Calculated properties

Q: What does r2SCAN give for CdBeSiSe4 (I-4)?
A: The formation energy is -0.68 eV/atom.

Q: What does r2SCAN give for tantalum platinum silicide (TaPt5Si) (P4/mmm)?
A: The formation energy is -0.76 eV/atom.